Computed values

We ran r2SCAN+D3(BJ) on Al2TeSBr2 (P-1, no. 2) (remark: doubtful) and found that its mean electron effective mass is 0.47 m_e.
When HfAg2Br5Cl (Cm, no. 8) is calculated with r2SCAN+rVV10 (remark: doubtful), the mean electron effective mass is 0.94 m_e.
When Sc4GaN5 (Immm) is calculated with GGA-PBEsol, the mean electron effective mass is 0.27 m_e.
When TiBaP2O8 (P-3m1, no. 164) is calculated with HSE (remark: doubtful), the mean electron effective mass is 1.22 m_e.
When InYF6 (Fm-3m, no. 225) is calculated with HSE, the mean electron effective mass is 0.64 m_e.
When TiSn2S3Se3 (P3m1, no. 156) is calculated with r2SCAN+D3(BJ), the mean electron effective mass is 0.85 m_e.
When RhCsTe2 (R-3m, no. 166) is calculated with r²SCAN, the mean electron effective mass is 0.23 m_e.
When Al2ScGaN4 (Cm, no. 8) is calculated with AM05, the mean electron effective mass is 0.49 m_e.
When InCsH4 (F-43m, no. 216) is calculated with LDA, the mean electron effective mass is 0.57 m_e.
We ran r²SCAN on Al2AgLiTe4 (I-42m, no. 121) (remark: doubtful) and found that its mean electron effective mass is 0.20 m_e.
When SnAg2Se2Te (Cmc21, no. 36) is calculated with r²SCAN (remark: doubtful: the gap is so narrow that the bands may be inverted), the mean electron effective mass is 0.05 m_e.
When Hf2SrBa3SeS7 (P1, no. 1) is calculated with r²SCAN (remark: doubtful), the mean electron effective mass is 2.29 m_e.
We ran r2SCAN+D3(BJ)-ATM on Rb2K2BeP2 (R3m) and found that its mean electron effective mass is 0.33 m_e.
When MgY2SiO6 (R-3) is calculated with r²SCAN, the mean electron effective mass is 1.26 m_e.
When AgCdICl2 (Cm) is calculated with r²SCAN, the mean electron effective mass is 0.32 m_e.
We ran HSE on SnAu2MgSSe3 (Cm, no. 8) and found that its mean electron effective mass is 0.14 m_e.